Crystal  Space group  Case  expt.  Functional  Heat of formation [eV atom⁻¹]
NaBiTi2O6  Pmc21  -  -  r2SCAN  -2.65
SrCaHf2O6  Imm2  -  -  r²SCAN0  -3.67
Hf₆C₅  P-3m1  -  -  r2SCAN  -0.98
RbLaO2  R-3m  -  -  r2SCAN  -2.83
tellurantimony (antimony telluride)  -  -  formation enthalpy -56.5 kJ/mol (rhombohedral, 298 K)  r²SCAN+D3  -0.13
epsilon-molybdenum trioxide  -  -  MoO3 (Pnma): formation enthalpy -180 kcal/mol  r²SCAN+U  -1.87
KCuMnSe₂  I-4m2  -  -  r²SCAN+rVV10  -0.94
LiBaSb  P-6m2  -  -  PBE  -0.92
YNi₂Ga₃  P6/mmm  -  -  r2SCAN  -0.60
LuUO₄  Fddd  -  -  r2SCAN  -3.75
Y2NiAuAl6  P4mm  -  -  r2SCAN  -0.62
TlBiF₄  I4₁/amd  -  -  optB86b-vdW  -2.26
ceria (CeO₂)  Fm-3m  -  formation enthalpy -1088.7 kJ/mol (298 K)  r²SCAN+U  -3.77
scotlandite (lead sulfite)  -  -  PbSO3 (phase not stated): formation enthalpy -669.9 kJ/mol (298 K)  HSE06  -1.28
monoclinic magnesium pyroborate  -  -  -  PBE0  -2.74
β-NaLiSO4  P31c  -  -  r2SCAN  -2.01
CsSb(PO₄)₂  P-3  -  -  r²SCAN+rVV10  -2.23
Bi₂As₂TeS₅  P-1  -  -  r²SCAN+D4  -0.24
Mn₅Ga₂O₈  I-4  -  -  r²SCAN+U  -1.95
Rb₂SrSn₄  P6₃mc  non-spin-polarized  -  PBE  -0.34
UCoGa  P-62m  -  -  r2SCAN  -0.32
MgZrOsSn  F-43m  -  -  r2SCAN  -0.31
Tl₂SeBr₄  I4/mmm  -  -  r²SCAN+rVV10  -0.58
magnesium iodate  P3  -  -  HSE06+D3  -0.89
CsAgAt₂  Cmcm  -  -  r²SCAN+rVV10  -0.86
CaAu₂Zn  Cmcm  -  -  r2SCAN  -0.63
LiCoPdF₆  Cmmm  -  -  r2SCAN  -2.15
BaCu5Ge3  Cmcm  -  -  r2SCAN  -0.20
AcBi3Fe4O12  Pm  -  -  r²SCAN+U  -1.84
VW2CAs  Cmcm  -  -  r2SCAN  -0.10
Ca2BeSi2  Cmcm  -  -  r2SCAN  -0.47
Li₂AgLuCl₆  C2/m  -  -  r2SCAN  -1.97